HSE06 run on Sn3Si6C (Cm) finished: conduction-band effective mass = 0.26 m₀
r2SCAN+D3(BJ) run on Cu2ZnSiSSe3 (Cm) finished: conduction-band effective mass = 0.16 m₀
r²SCAN run on LiAuAl2S4 (I-4) finished: conduction-band effective mass = 0.27 m₀
GGA-PBEsol run on Ag2GeS2Te (Cmc21) finished: conduction-band effective mass = 0.06 m₀
r²SCAN run on BaTaBiO6 (P312) finished: conduction-band effective mass = 0.51 m₀
r²SCAN run on Cd2Mg2S3Te (R3m) finished: conduction-band effective mass = 0.19 m₀
GGA-PBEsol run on PbZn3Se4 (R3m) finished: conduction-band effective mass = 0.56 m₀
TASK run on YAgSe2 (P3m1) finished: conduction-band effective mass = 0.92 m₀
LDA run on GaAl5P3As3 (Pmm2) (remark: doubtful) finished: conduction-band effective mass = 0.32 m₀
GGA-PBEsol run on Na3UO4 (I4/mmm) (remark: doubtful: the gap is so narrow that the bands may be inverted) finished: conduction-band effective mass = 2.75 m₀
LDA run on TlNaTeBr4Cl2 (C2) (remark: doubtful: it relaxed to a cell whose proportions differ from the given one's by over 8%) finished: conduction-band effective mass = 0.60 m₀
r²SCAN run on Ba4SnSiTe8 (Pm) finished: conduction-band effective mass = 0.59 m₀
r²SCAN run on Ca2Cd2AsS2Cl (Imm2) finished: conduction-band effective mass = 0.21 m₀
GGA-PBEsol run on SrGaTaO5 (C2/c) finished: conduction-band effective mass = 0.66 m₀
optB88-vdW run on SrZrAsPO8 (Cm) (remark: doubtful) finished: conduction-band effective mass = 1.46 m₀
r2SCAN+rVV10 run on PtTeBr2 (P21/m) finished: conduction-band effective mass = 0.43 m₀